Calculated properties

Crystal & Space group & System & Functional & Remark & Valence band maximum below the vacuum level [eV] \\
\hline
rhombohedral InSbSe$_3$ & R3m & 2D sheet, thickness of 2 layers & r2SCAN+D4 & doubtful & 6.04 \\
CdNiCl4 & C2/m & sheet, 2 layers & DFT-LDA & - & 6.50 \\
HfSSe & - & 2D sheet & GGA-PBE & - & 5.83 \\
KF (potassium fluoride) & - & (001)-oriented film, approximately 14 Å thick, with Ag on the outermost K sites & DFT-LDA & - & 6.55 \\
monoclinic Pb$_5$S$_4$Se & C2/m & (100) surface, 6.2 Å thick layer & GGA-PBE & - & 4.67 \\
Sc2AlN3 & I4/mmm & (001) surface, 6.5 Å film & RPBE & - & 2.62 \\
orthorhombic MgCoO$_2$ (magnesium cobalt oxide) & Pmn2$_1$ & (100) surface, 4.9 Å thick layer & r²SCAN & not the ground state & 4.02 \\
β-indium monoselenide & - & 2D sheet, thickness of 2 layers & r2SCAN+D3(BJ)-ATM+SOC & - & 5.90 \\
CuPt-ordered In$_2$PAs & - & (11$\bar{2}$0) surface, 8.5 Å thick layer & GGA-PBE & - & 5.05 \\
thortveitite-type indium germanate & - & (110) surface, 5.2 Å thick layer & GGA-PBEsol & - & 7.47 \\
orthorhombic GaAlAs$_2$ (gallium aluminum arsenide) & Pmn2$_1$ & (100) surface, 6.1 Å thick layer & DFT-LDA & - & 5.50 \\
rhombohedral InGaO$_3$ (indium gallium oxide) & R$\bar{3}$ & (0001) surface, 4.7 Å thick layer & GGA-PBEsol & - & 5.34 \\
Hg5Se2Te3 & R3m & (11-20) surface, 4.6 Å film & GGA-PBE & - & 5.20 \\
1T-PtSSe & - & 2D sheet, thickness of 2 layers & optB88-vdW & doubtful & 5.86 \\
monoclinic gallium oxide & - & (100) surface, 11.9 Å thick layer & DFT-LDA & - & 7.35 \\
monoclinic Si$_3$C$_2$Ge & C2 & (100) surface, 5.0 Å thick layer & GGA-PBEsol & - & 4.35 \\